DFT results

Compound	Symmetry	Case	Theory	Result
MoRuCo	P63/mmc	-	PET-OMat-S (machine-learned potential)	atomic volume 13.2 Å³/atom
Cr4Mo3	C2/m	+2.25% biaxial strain in the (001) plane, other dimensions held	DFT-r2SCAN	calculated E_gap 0.00 eV
Au2Al2GeO6	C2/m	-	r2SCAN-L	CBM effective mass 0.59 m_0
Ti3WCu3	R3m	-	EAM (force field)	atomic volume 15.6 Å³/atom